First-principles data

compound  symmetry  case  functional  remark  result
Ag$_{2}$AcBSeS$_{3}$  P1  -  PBEsol  -  bulk modulus K 75 GPa
WCu$_{2}$MgO$_{6}$  R3  -  LDA  doubtful: it includes the strain energy of another functional's geometry  heat of formation -1.9 eV per atom
RuInTlH$_{6}$  P312  -  MACE-MPA-0 (machine-learned potential)  -  heat of formation 0.0 eV per atom
PdNb$_{2}$  P4/nmm  pressurized to 2 GPa  HSE06  -  DOS near E$_{F}$ (about ±0.2 eV) 0.651 states/eV per atom